Compound; Symmetry; Case; Functional; Remark; Result; expt.
chalcopyrite cadmium tin diphosphide; -; (110) slab, slab thickness = 6.3 Å; GLLB-SC; -; calculated band gap 1.38 eV; bulk CdSnP2 (chalcopyrite, I-42d): band gap 1.17 eV (298 K, direct)
WMoTe₄; Cm; ultrathin sheet, 2 monolayers; PBE+D3(BJ); -; calculated band gap 0.96 eV; -
SiGeC₂; P-4m2; -; LDA; -; volume 10.9 Å³/atom; -
TiGeSi; Fdd2; (010) surface, 6.5 Å film; rev-vdW-DF2; -; work function 4.25 eV; -
Ga₆P₃Sb₂As; P1; neutral phosphorus-on-gallium antisite defect (site 2 of 3), simulation box of 48 atoms; r2SCAN; -; "mean outward shift of the defect site's first shell of neighbours 0.034 Å; largest shift of a host atom 0.264 Å"; -
BaAg₂O₂; I4₁/amd; -; HSE06@PBE; -; calculated band gap 3.11 eV; -
CrB-type nickel monoboride; -; neutral nitrogen interstitial defect, 24-atom host supercell, B-rich regime; r2SCAN; -; formation energy 4.39 eV; -
zinc monoselenide; -; slab model of the (10-10) surface, ca. 10 Å thick, outermost selenium exchanged for sulfur; HSE06; -; ionization potential 6.48 eV; -
Ga2AlP3; P3m1; (11-20) surface, 7.8 Å film; HSE06@PBE; -; calculated smallest direct gap 2.339 eV; -
CsCl-type LiAg; -; (110) slab, slab thickness = 13.5 Å; revPBE; -; calculated band gap 0.00 eV; -
V₂CO₂; -; scandium dopant on a vanadium site in a sheet, 1 in every 8 substituted; r2SCAN; doubtful; work function 5.47 eV; -
CuAl₃; C2/m; neutral copper-on-aluminum antisite defect (next to 9 Al and 3 Cu), 48-atom host supercell, Cu-rich regime; LDA; doubtful: it includes the strain energy of another functional's geometry; formation energy -0.23 eV; -
HfZrNb₂O₈; P422; neutral niobium-site vacancy, simulation box of 24 atoms; AM05; -; density of states within about 0.4 eV of the Fermi level 0.249 states/eV per atom; -
AlB2N3; I-4m2; -; PET-OMAD-S+D3(BJ) (machine-learned potential); -; volume 7.2 Å³/atom; -
TaPtS₂Se₂; P-3m1; -; PBE+D3(BJ); -; "lattice constant a 3.511 Å; lattice constant c 11.04 Å"; -
B₃N₂P; Imm2; (100) slab, slab thickness = 8.3 Å; LDA; -; "mean distance to the nearest neighbour 1.589 Å; distance between the film's outermost nuclei 7.685 Å; shortest distance between two atoms 1.454 Å"; -